Formula	Symmetry	Method	Lattice constant a [angstrom]	b-axis length [angstrom]	Unit-cell edge length c [angstrom]	Crystal density [g/cm^3]	Mean NN distance [angstrom]	Mean nearest-neighbour (NN) distance of germanium for a coordination number of 4 [angstrom]
ordered Ge0.25Si0.75O2	C2	DFT-PBEsol	7.109	7.102	7.003	2.676	1.634	1.742